Simulation summary

Experimentally, AlP (F-43m) has a smallest direct gap of 3.62 eV.
Q: What does PBE give for zinc-blende AlP (F-43m)?
A: The calculated Eg^dir is 3.241 eV.

Q: What does HSE06 give for HfSn₃O₈ (Cmmm)?
A: The calculated Eg^dir is 3.251 eV.

Q: What does HSE06@PBE give for Sn₄S₇Se (R3m)?
A: The calculated Eg^dir is 1.659 eV.

Measurements on LaAlO3 (perovskite, R-3c) at ambient pressure find a band gap of 5.6 eV.
Q: What does GW (G0W0 from PBE) give for rhombohedral lanthanum aluminate (R3̄c) (pressure: 9 GPa)?
A: The calculated Eg^dir is 5.453 eV.

Q: What does HSE06@PBE give for HgNa₂O₂ (I4/mmm) (+2.4% biaxial strain parallel to (001), zero out-of-plane strain)?
A: The calculated Eg^dir is 3.340 eV.

Q: What does GW (G0W0 from PBEsol) give for SnSiO₄ (Cmmm) (ε_biax = +1% in the (001) plane)?
A: The calculated Eg^dir is 3.976 eV.

Task: estimate the GLLB-SC result for BaCdPF (P4/nmm) (+4.5% biaxial strain in the (001) plane, other dimensions held).
Answer: calculated Eg^dir 1.653 eV

Task: estimate the PBE result for Al₂ScLaO₆ (R32).
Answer: calculated Eg^dir 3.776 eV

Task: estimate the PBE0 result for Al₂GaSb₃ (I4̄m2) (uniaxially strained by -0.5% along [001]).
Answer: calculated Eg^dir 2.012 eV

Q: What does r²SCAN+D3(BJ) give for Bi₃SbTe₆ (Pm)?
A: The calculated Eg^dir is 0.593 eV.

Task: estimate the PBEsol result for antifluorite Rb2S (Fm-3m) (-2% biaxial strain in the (001) plane).
Answer: calculated Eg^dir 2.340 eV

Q: What does HSE06 give for YGaN2 (R-3m)?
A: The calculated Eg^dir is 3.174 eV.